First-principles data

Formula  Space group  Method  Magnetic moment per atom [μ_B/atom]
niobium monosulfide  P-6m2  DFT-r2SCAN  0.00